Computed values

Nb4Zn3Al6Si3 [Pmm2, No. 25] by DFT-PBEsol → a-axis length 3.703 Å, unit-cell parameter b 7.459 Å, unit-cell edge length c 8.686 Å, crystal density 5.633 g/cc, mean nearest-neighbour (NN) spacing 2.622 Å, minimum first-shell distance around Zn 2.627 Å